Simulation summary

At the ωB97M-V//ωB97X-D3(BJ) level, gaseous GeH2Et (name: ethyldihydridogermanium) shows a Ge 4p weight in the excess-electron MO of the relaxed anion of 66 %, a Ge 4s weight in the excess-electron MO of the relaxed anion of 17 %, a H 1s weight in the excess-electron MO of the relaxed anion of 8 %, a C 2p weight in the excess-electron MO of the relaxed anion of 6 % and a √⟨r²⟩ of the excess-electron orbital at the anion's equilibrium structure of 1.9 Å. At the ωB97M-V//ωB97X-D3(BJ) level, gaseous GeEt3Cl (name: chlorotriethylgermane) (remark: the ion is at best metastable) shows a Ge 4p weight in the excess-electron MO of the relaxed anion of 43 %, a Cl 3p weight in the excess-electron MO of the relaxed anion of 16 %, a Ge 4s weight in the excess-electron MO of the relaxed anion of 16 %, a C 2p weight in the excess-electron MO of the relaxed anion of 12 %, a H 1s weight in the excess-electron MO of the relaxed anion of 6 % and a √⟨r²⟩ of the excess-electron orbital at the anion's equilibrium structure of 2.1 Å. At the ωB97M-V//ωB97X-D3(BJ) level, gaseous GeMe3(OCH2CF3) (name: trimethyl(2,2,2-trifluoroethoxy)germane) (remark: the ion is at best metastable) shows a Ge 4p weight in the excess-electron MO of the relaxed anion of 41 %, a Ge 4s weight in the excess-electron MO of the relaxed anion of 16 %, a C 2p weight in the excess-electron MO of the relaxed anion of 12 %, an O 2p weight in the excess-electron MO of the relaxed anion of 11 %, a H 1s weight in the excess-electron MO of the relaxed anion of 7 % and a C 2s weight in the excess-electron MO of the relaxed anion of 4 %. At the ωB97M-V//ωB97X-D3(BJ) level, gaseous GeH(OH)3 (name: trihydroxygermane) (remark: the ion is at best metastable) shows a Ge 4p weight in the excess-electron MO of the relaxed anion of 34 %, an O 2p weight in the excess-electron MO of the relaxed anion of 20 %, a Ge 4s weight in the excess-electron MO of the relaxed anion of 19 %, a H 1s weight in the excess-electron MO of the relaxed anion of 17 %, a portion of the geometry-optimised anion's extra-electron orbital falling outside the shells occupied in the free atoms of 8 % and a √⟨r²⟩ of the excess-electron orbital at the anion's equilibrium structure of 2.0 Å. At the ωB97M-V//ωB97X-D3(BJ) level, gaseous GeF(OH) (name: fluoro(hydroxo)germanium) shows a Ge 4p weight in the excess-electron MO of the relaxed anion of 85 %, an O 2p weight in the excess-electron MO of the relaxed anion of 7 %, a portion of the geometry-optimised anion's extra-electron orbital falling outside the shells occupied in the free atoms of 4 % and a √⟨r²⟩ of the excess-electron orbital at the anion's equilibrium structure of 2.2 Å. At the ωB97M-V//ωB97X-D3(BJ) level, gaseous GeH(OH) (name: hydrido(hydroxo)germanium) shows a Ge 4p weight in the excess-electron MO of the relaxed anion of 90 %, an O 2p weight in the excess-electron MO of the relaxed anion of 7 % and a √⟨r²⟩ of the excess-electron orbital at the anion's equilibrium structure of 2.1 Å. At the ωB97M-V//ωB97X-D3(BJ) level, gaseous GeEtCl (name: chloro(ethyl)germanium) shows a Ge 4p weight in the excess-electron MO of the relaxed anion of 90 %, a Cl 3p weight in the excess-electron MO of the relaxed anion of 5 % and a √⟨r²⟩ of the excess-electron orbital at the anion's equilibrium structure of 2.0 Å. According to ωB97M-V//ωB97X-D3(BJ), gaseous GeH2Br (name: bromogermyl radical) has a Ge 4p weight in the excess-electron MO of the relaxed anion of 51 %, a Ge 4s weight in the excess-electron MO of the relaxed anion of 19 %, a Br 4p weight in the excess-electron MO of the relaxed anion of 16 %, a H 1s weight in the excess-electron MO of the relaxed anion of 13 % and a √⟨r²⟩ of the excess-electron orbital at the anion's equilibrium structure of 1.9 Å.